| formula | symmetry | case | method | remark | result | measured |
|---|---|---|---|---|---|---|
| CuTa₂O₆ | Immm | Ag_{Cu} center (site 2 of 2), substituted fraction x = 1/4 | LC-ωPBE | doubtful | computed largest spacing between adjacent energy levels near the Fermi level 7.157 eV | undoped CuTa2O6 (phase not stated): band gap = 2.4 eV |
| WAlO₄ | C2/m | Ta_{Al} center, 16.7% Ta-doped | r²SCAN+rVV10+SOC | - | computed largest spacing between adjacent energy levels near the Fermi level 1.204 eV; computed energy gap between occupied and unoccupied states 0.000 eV | - |